When the lutetium–titanium complex ($\mathrm{Lu_{Hf}}$–$\mathrm{Ti_{Hf}}$) in monoclinic hafnium oxide (charge +1, spin 1, about C1 symmetry, nucleus: O with 1 Ti at 2.08 Å and 2 Hf at 2.23 to 2.27 Å, with the most spin) is calculated with DD-PBE0 on HSE06 geometries, the Fermi contact hyperfine coupling a$_{iso}$ of ¹⁷O is -22.9 MHz, the uniaxial hyperfine constant b of the oxygen-17 nucleus (A∥ = a + 2b) is -60.3 MHz, the e²qQ/h for ¹⁷O is -13.5 MHz and the spin density integrated over the atom's Voronoi cell is 0.811 electrons.
We ran DD-PBE0 on HSE06 geometries on the silicon–yttrium complex ($\mathrm{Si_{Al}}$–$\mathrm{Y_{Al}}$) in alpha-alumina (charge 0, spin 1/2, about C3 symmetry, nucleus: O with 4 Al at 1.86 to 2.00 Å, 4.91 Å from the atom with the most spin, mean of 3 alike) (remark: this charge is never the stable one) and found that its Fermi contact hyperfine coupling a$_{iso}$ of ¹⁷O is -2.85 MHz, its uniaxial hyperfine constant b of the oxygen-17 nucleus (A∥ = a + 2b) is -0.53 MHz, its e²qQ/h for ¹⁷O is 2.90 MHz and its spin density integrated over the atom's Voronoi cell is 0.003 electrons.
We ran r2SCAN on HSE06 geometries on the iron–zinc complex ($\mathrm{Fe_{Ga}}$–$\mathrm{Zn_{Ga}}$) in monoclinic gallium oxide (charge -1, spin 5/2, on the Ga site with 4 O at a mean 1.84 Å and the Ga site with 6 O at a mean 2.00 Å, about C1 symmetry, nucleus: O with 2 Ga at 1.83 Å and 1 Fe at 1.97 Å, 1.97 Å from the atom with the most spin) (remark: in a test radical the isotropic part was over 25% off the all-electron value) and found that its Fermi contact hyperfine coupling a$_{iso}$ of ¹⁷O is -18.1 MHz and its uniaxial hyperfine constant b of the oxygen-17 nucleus (A∥ = a + 2b) is -1.89 MHz.
We ran PBEsol on HSE06 geometries on copper replacing germanium in tetragonal germanium dioxide (charge +1, spin 2, about C2v symmetry, nucleus: O with 3 Ge at 1.87 to 1.90 Å, 4.34 Å from the atom with the most spin, mean of 2 alike) (remark: not a gapped ground state in this method) and found that its Fermi contact hyperfine coupling a$_{iso}$ of ¹⁷O is -2.70 MHz, its uniaxial hyperfine constant b of the oxygen-17 nucleus (A∥ = a + 2b) is -0.67 MHz, its e²qQ/h for ¹⁷O is 7.66 MHz and its spin density integrated over the atom's Voronoi cell is 0.029 electrons.
When chromium replacing titanium in rutile titanium dioxide (P4$_{2}$/mnm) (charge +1, spin 1/2, about C1 symmetry, nucleus: O with 1 Cr at 1.84 Å and 2 Ti at 2.00 to 2.07 Å, 1.84 Å from the atom with the most spin) is calculated with DD-PBE0 on HSE06 geometries, the Fermi contact hyperfine coupling a$_{iso}$ of ¹⁷O is 3.29 MHz, the uniaxial hyperfine constant b of the oxygen-17 nucleus (A∥ = a + 2b) is -8.34 MHz, the e²qQ/h for ¹⁷O is -3.02 MHz and the spin density integrated over the atom's Voronoi cell is 0.001 electrons.
We ran HSE06 on scandium replacing hafnium in hafnium silicate (I4$_{1}$/amd) (charge +1, spin 1, about C1 symmetry, nucleus: O with 1 Si at 1.67 Å, 1 Hf at 2.15 Å and 1 Sc at 2.77 Å, 2.87 Å from the atom with the most spin) (remark: a lower, rearranged state exists) and found that its Fermi contact hyperfine coupling a$_{iso}$ of ¹⁷O is -25.9 MHz, its uniaxial hyperfine constant b of the oxygen-17 nucleus (A∥ = a + 2b) is -50.8 MHz, its e²qQ/h for ¹⁷O is -11.1 MHz, its quadrupolar asymmetry parameter η$_{Q}$ is 0.70, its spin density integrated over the atom's Voronoi cell is 0.650 electrons and its s contribution to the site's PAW-sphere spin magnetisation is 0.011 electrons.
When Ge on Zr's site next to Nb on Zr's site in monoclinic ZrO2 (P21/c) (charge -2, spin 1/2, about C1 symmetry, nucleus: O with 1 Ge at 2.02 Å, 1 Zr at 2.05 Å and 1 Nb at 2.06 Å, 2.06 Å from the atom with the most spin) is calculated with DD-PBE0 on HSE06 geometries, the Fermi contact hyperfine coupling a$_{iso}$ of ¹⁷O is 3.64 MHz, the uniaxial hyperfine constant b of the oxygen-17 nucleus (A∥ = a + 2b) is -3.82 MHz, the e²qQ/h for ¹⁷O is 2.28 MHz and the spin density integrated over the atom's Voronoi cell is 0.035 electrons.
When Al on Y's site next to a vacancy of O in cubic Y2O3 (Ia-3) (charge -1, spin 1/2, on the Y site with 6 O at a mean 2.28 Å, about C1 symmetry, nucleus: O with 1 Al at 1.80 Å and 3 Y at 2.30 to 2.39 Å, 4.39 Å from the atom with the most spin) is calculated with r2SCAN on HSE06 geometries (remark: in a test radical the isotropic part was over 25% off the all-electron value), the Fermi contact hyperfine coupling a$_{iso}$ of ¹⁷O is -15.5 MHz and the uniaxial hyperfine constant b of the oxygen-17 nucleus (A∥ = a + 2b) is -4.25 MHz.